First-principles data

Mg2Zn2Te3Se (space group R3m) / PW91 (remark: doubtful: it includes the strain energy of another functional's geometry) / energy of mixing from MgZnSe2 and MgZnTe2 in the R3m structure: 42.52 meV/atom
Mg<sub>2</sub>Zn<sub>2</sub>TeSe<sub>3</sub> (space group R3m) / MACE-MPA-0 (machine-learned potential) (remark: doubtful: the cell and its end members may not have kept one structure) / energy of mixing from MgZnSe2 and MgZnTe2 in the R3m structure: 45.48 meV/atom